Calculated properties

gas-phase reaction Ta(CH3)3Cl2 → Ta(CH3)Cl2 + C2H6
functional: optB88-vdW//PBE0-D3(BJ)
remark: not checked against measurements; a ground state's spin is unsure
reaction enthalpy at 298 K: 177.7 kJ/mol

the gas-phase reaction SnH3(SMe) → SnH2 + MeSH
functional: r2SCAN-D4//PBE0-D3(BJ)
remark: not checked against measurements
reaction enthalpy at 298 K: 137.0 kJ/mol

the gas-phase reaction RhBr3 + SiH4 → RhHBr2 + SiH3Br
functional: CCSD(T)//PBE0-D3(BJ)
remark: not checked against measurements; a ground state's spin is unsure
reaction enthalpy at 298 K: -60.5 kJ/mol

the gas-phase reaction SnCl3(OEt) → SnHCl3 + MeCHO
functional: CCSD(T)//PBE0-D3(BJ)
remark: not checked against measurements
reaction enthalpy at 298 K: 85.1 kJ/mol

gas-phase insertion reaction of SiH$_2$ with Ga(CH$_3$)$_3$ giving Ga(SiH$_2$CH$_3$)(CH$_3$)$_2$
functional: r2SCAN-D4//ωB97X-D3(BJ)
enthalpy of reaction at 298 K: -266.3 kJ/mol

gas-phase reaction SiH$_4$ + HCl → SiH$_3$Cl + H$_2$
functional: ωB97M-V//ωB97X-D3(BJ)
enthalpy of reaction at 298 K: -74.5 kJ/mol
Gibbs free energy of reaction at 100 °C and 1 bar: -70.8 kJ/mol
Gibbs free energy of reaction at 200 °C and 1 bar: -70.1 kJ/mol
Gibbs free energy of reaction at 300 °C and 1 bar: -69.6 kJ/mol
Gibbs free energy of reaction at 400 °C and 1 bar: -69.2 kJ/mol

gas-phase reaction SiH3I → SiH3 + I
functional: PBE0-D3(BJ)
remark: not checked against measurements
reaction enthalpy at 298 K: 301.0 kJ/mol
ΔS$_{reaction}$ (T = 298 K, P = 1 bar): 127 J/(mol K)

gas-phase reaction RuO4 + B(OH)(OSiH3)2 → RuO3(OB(OSiH3)2)(OH), second reactant: a molecular model of boron's hydroxyl; surface modeled: silica
functional: r2SCAN-D4//ωB97X-D3(BJ)
remark: not checked against measurements; a species has a lower, rearranged form
enthalpy of reaction at 298 K: 95.4 kJ/mol

gas-phase reaction cyclo[C(CCH)CHCHCHCHCH] → cyclo[C(CCH)CHCCHCHCH] + H
functional: ωB97M-V//PBE0-D3(BJ)
reaction enthalpy at 298 K: 475.3 kJ/mol

the gas-phase reaction CH3N(CH3)CH2CHNCH3 → HN(CH3)2 + CH3NCCH2
functional: CCSD(T)//PBE0-D3(BJ)
remark: not checked against measurements
reaction enthalpy at 298 K: 101.2 kJ/mol

the gas-phase reaction Ru(cyclo[CHCHCHCHN])(EtCp) + Si(OH)(OSiH3)3 → Ru(EtCp)(OH) + Si(OSiH3)3(cyclo[NCHCHCHCH]), second reactant: a molecular model of a lone silanol; surface modeled: silica
functional: r2SCAN-D4//ωB97X-D3(BJ)
remark: not checked against measurements
enthalpy of reaction at 298 K: 203.8 kJ/mol

gas-phase reaction BH2(NHtBu) → BH + tBuNH2
functional: r2SCAN-D4//PBE0-D3(BJ)
remark: not checked against measurements; the program warned about an electronic state
reaction enthalpy at 298 K: 520.7 kJ/mol

gas-phase abstraction Ru(C2H5)Cp(CO)2 + H → Ru(CH3CH)Cp(CO)2 + H2
functional: ωB97M-V//ωB97X-D3(BJ)
remark: this method missed its lab check on transition metals' reaction enthalpies
enthalpy of reaction at 298 K: -27.1 kJ/mol
Gibbs free energy of reaction at 100 °C and 1 bar: -38.2 kJ/mol
Gibbs free energy of reaction at 200 °C and 1 bar: -41.2 kJ/mol
Gibbs free energy of reaction at 300 °C and 1 bar: -44.2 kJ/mol
Gibbs free energy of reaction at 400 °C and 1 bar: -47.3 kJ/mol

gas-phase reaction TiCp2Cl2 + NH3 → TiCp2Cl(NH2) + HCl
functional: CCSD(T)//PBE0-D3(BJ)
remark: not checked against measurements
reaction enthalpy at 298 K: 79.2 kJ/mol

gas-phase reaction CoH(PF3)4 → CoH(PF3)3 + PF3
functional: r2SCAN+rVV10//PBE0-D3(BJ)
remark: the same calculation in ωB97M-V missed its lab check
reaction enthalpy at 298 K: 219.3 kJ/mol

the gas-phase abstraction In(CH3)3 + CH3 → In(CH2)(CH3)2 + CH4
functional: ωB97M-V//ωB97X-D3(BJ)
enthalpy of reaction at 298 K: -19.9 kJ/mol
Gibbs free energy of reaction at 100 °C and 1 bar: -18.9 kJ/mol
Gibbs free energy of reaction at 200 °C and 1 bar: -18.9 kJ/mol
Gibbs free energy of reaction at 300 °C and 1 bar: -18.8 kJ/mol
Gibbs free energy of reaction at 400 °C and 1 bar: -18.8 kJ/mol

gas-phase protolysis Ir(EtCp)(chd) + N2H4 → Ir(NH2NH)(chd) + EtCpH, EtCpH: 1-ethylcyclopentadiene, chd: 1,3-cyclohexadiene
functional: r2SCAN-D4//ωB97X-D3(BJ)
remark: the same calculation in ωB97M-V missed its lab check on transition metals' reaction enthalpies
enthalpy of reaction at 298 K: 138.0 kJ/mol

the gas-phase ligand exchange NbBr5 + AlH(CH3)2 → NbHBr4 + Al(CH3)2Br
functional: CCSD(T)//ωB97X-D3(BJ)
remark: not checked against measurements
enthalpy of reaction at 298 K: -75.3 kJ/mol

gas-phase protolysis Al(CH3CH(CH3)O)(CH3)2 + HCOOH → Al(CH3CH(CH3)O)(HCOO)(CH3) + CH4
functional: ωB97M-V//ωB97X-D3(BJ)
enthalpy of reaction at 298 K: -203.4 kJ/mol
Gibbs free energy of reaction at 100 °C and 1 bar: -182.9 kJ/mol
Gibbs free energy of reaction at 200 °C and 1 bar: -177.5 kJ/mol
Gibbs free energy of reaction at 300 °C and 1 bar: -172.2 kJ/mol
Gibbs free energy of reaction at 400 °C and 1 bar: -166.8 kJ/mol

gas-phase reaction H2O + cyclo[OSiH2OSiH2OSiH2OSiH2] → HOSiH2OSiH2OSiH2OSiH2OH, second reactant: a molecular model of a siloxane ring of four Si; surface modeled: silica
functional: PBE0-D3(BJ)//ωB97X-D3(BJ)
remark: not checked against measurements
enthalpy of reaction at 298 K: -6.0 kJ/mol

gas-phase reaction AlH2(CH3CH(CH3)O) → AlH3 + CH3C(CH3)O
functional: rev-vdW-DF2//PBE0-D3(BJ)
remark: the same calculation in ωB97M-V missed its lab check
reaction enthalpy at 298 K: 177.1 kJ/mol

gas-phase reaction CH2CHCHCCH2 → CH2CHCHCCH + H
functional: r2SCAN+rVV10//PBE0-D3(BJ)
reaction enthalpy at 298 K: 333.5 kJ/mol

gas-phase reaction Sn(NEt2)4 → SnH(NEt2)3 + EtN=CHMe
functional: ωB97M(2)//PBE0-D3(BJ)
remark: not checked against measurements
reaction enthalpy at 298 K: 78.4 kJ/mol

the gas-phase reaction V(OtBu)4 + H2O → V(OH)(OtBu)3 + tBuOH
functional: PBE0-D3(BJ)
remark: not checked against measurements
reaction enthalpy at 298 K: 21.4 kJ/mol
entropy of reaction, ΔS$_{rxn}$ (T = 298 K, P = 1 bar): 51 J/(mol K)

the gas-phase reaction SiCl(CH3)3 + cyclo[NHSiH2NHSiH2] → Si(CH3)3(cyclo[NSiH2NHSiH2]) + HCl, second reactant: a molecular model of a silazane ring of two Si; surface modeled: silicon nitride
functional: r2SCAN-D4//ωB97X-D3(BJ)
remark: not checked against measurements; a structure keeps a stray imaginary mode
enthalpy of reaction at 298 K: 30.0 kJ/mol

the gas-phase reaction Sn(NEtMe)4 + H2S → Sn(NEtMe)3(SH) + HNEtMe
functional: r2SCAN-D4//PBE0-D3(BJ)
remark: not checked against measurements
reaction enthalpy at 298 K: -70.3 kJ/mol

the gas-phase addition WO2Cl2 + BH3 → WH(O)(BH2O)Cl2
functional: ωB97M-V//ωB97X-D3(BJ)
remark: not checked against measurements
enthalpy of reaction at 298 K: -99.4 kJ/mol
Gibbs free energy of reaction at 100 °C and 1 bar: -50.6 kJ/mol
Gibbs free energy of reaction at 200 °C and 1 bar: -37.0 kJ/mol
Gibbs free energy of reaction at 300 °C and 1 bar: -23.5 kJ/mol
Gibbs free energy of reaction at 400 °C and 1 bar: -10.0 kJ/mol

the gas-phase reaction SiH3OCH(CH2N(CH3)2)(CH3) → CH3N(CH2)CH3 + SiH3OCHCH3
functional: ωB97M-V//PBE0-D3(BJ)
remark: not checked against measurements
reaction enthalpy at 298 K: 333.5 kJ/mol

formation of Ni(CH$_3$N(CH$_3$)CH$_2$CH(CH$_2$)O)(dmap) and H$_2$ from Ni(dmap)2 and atomic hydrogen by gas-phase abstraction, dmap: 1-dimethylamino-2-propoxide
functional: r2SCAN-D4//ωB97X-D3(BJ)
remark: the same calculation in ωB97M-V missed its lab check on transition metals' reaction enthalpies
enthalpy of reaction at 298 K: -21.5 kJ/mol

vapor-phase abstraction reaction between CuCl and CH$_3$ that yields a free Cu atom and CH$_3$Cl
functional: r2SCAN-D4//ωB97X-D3(BJ)
remark: the same calculation in ωB97M-V missed its lab check on transition metals' reaction enthalpies
enthalpy of reaction at 298 K: 28.6 kJ/mol

the gas-phase reaction Hf(CH3O)3Cp + HOSiH2OSiH2OH → Hf(OSiH2OSiH2OH)(CH3O)2Cp + CH3OH, second reactant: a molecular model of a pair of neighbouring silanols; surface modeled: silica
functional: ωB97M-V//ωB97X-D3(BJ)
remark: not checked against measurements; the new group bends back onto the metal, which a surface may not allow
enthalpy of reaction at 298 K: -47.6 kJ/mol
Gibbs free energy of reaction at 100 °C and 1 bar: -22.5 kJ/mol
Gibbs free energy of reaction at 200 °C and 1 bar: -16.7 kJ/mol
Gibbs free energy of reaction at 300 °C and 1 bar: -11.1 kJ/mol
Gibbs free energy of reaction at 400 °C and 1 bar: -5.6 kJ/mol

gas-phase reaction SiF2 → SiF + F
functional: r2SCAN+rVV10//PBE0-D3(BJ)
reaction enthalpy at 298 K: 639.8 kJ/mol